Calculations on the Cl_{O} defect (site 3 of 4) in Ruddlesden–Popper Mn2Ca3O7 in Cmc21 (1 in every 28 substituted) with PBEsol+DMFT (remark: not the ground state) yield a largest lasting moment of a d shell in the paramagnet of 3.094 μB and a largest instantaneous moment of a d shell of 3.293 μB.

With AM05, we obtain for the Ag_{Al}^0 defect in AlAg2Te3 in Cc (calculated in a cell of 36 atoms) a density of states within about 0.4 eV of the Fermi level of 0.522 states/eV per atom.

With GGA-PBEsol, we obtain for the V_{O}^0 defect (next to 1 Ga and 1 Si) in GaCuSiO4 in I212121 (28-atom simulation cell, with respect to the elemental phases) a defect formation energy of 3.57 eV.

With MACE-MPA-0 (machine-learned potential), we obtain for the V_{O}^0 defect (site 2 of 8) in MgGeNb2O8 in Cm (36-atom simulation cell, with respect to the elemental phases) a defect formation energy of 4.84 eV.

Calculations on Mg3Y2Au2 in Cmmm with r²SCAN yield a density of states within about 0.4 eV of the Fermi level of 0.546 states/eV per atom.

Calculations on a neutral In-on-Al antisite (site 1 of 3) in In3GaAl3P7 in Imm2 (28-atom cell) with TPSSh yield a theoretical widest gap near the Fermi level of 2.080 eV and a theoretical gap between filled and empty levels of 2.080 eV.

Calculations on InMgLiO3(010) surface in Imm2 (d_slab = 6.4 Å) with HSE yield a mean distance to the nearest neighbour of 2.114 Å, a distance between the film's outermost nuclei of 4.551 Å and a shortest distance between two atoms of 2.057 Å.

Calculations on a freestanding sheet of TaSe2 with DFT-LDA yield a work function of 5.69 eV.